Crystal  Case  Theory  Remark  Arrhenius activation energy of molecular desorption (250 °C) [eV]  Log10 of the prefactor of molecular desorption in s⁻¹ (250 °C)  Log10 of the rate constant of molecular desorption in s⁻¹ (150 °C)  Log10 of the rate constant of molecular desorption in s⁻¹ (250 °C)
methylated a-SiO2 (SiOCH model) with 2.8 Si-CH3 and 1.4 OH per nm²  tricarbonyl(trimethylenemethane)ruthenium adsorbed on a full inhibitor layer of butyltrihydroxysilane (bound by Si(nBu)(OH)3 → SiC4H11O3* + H*; 2.8 per nm²), 1.45 nm² cell  transition-state theory on r2SCAN+rVV10  not checked against measurements; one patch of a glass that a learned potential made; the slab may have a lower form; with estimated vibrations  0.50  17.6  11.5  12.7